amorphous InGaZnO4, O atom (of a hydroxyl; neighbours Zn at 2.03 Å (which has 3 O), In at 2.26 Å (5 O), In at 2.27 Å (6 O); H at 0.987 Å; 0.99 Å from the defect) at an O vacancy holding two H (charge +2; as one H on metal and a hydroxyl; the missing O was bonded to 3 In and 1 Zn; nearest metals In at 1.8 Å, Zn at 2.0 Å, In at 2.4 Å, In at 2.6 Å and Ga at 3.5 Å) by r²SCAN (remark: not checked against measurements; a learned potential made the glass; includes a lasting rearrangement of the glass; without the cell's charged background, about 0.2 eV higher per unit of positive charge; with the core hole its sign may differ) => O 1s binding energy shift in the initial-state approximation, relative to the O mean in the pristine film 1.42 eV, O 1s binding energy shift without final-state effects, relative to the same atom in the absence of the defect 1.13 eV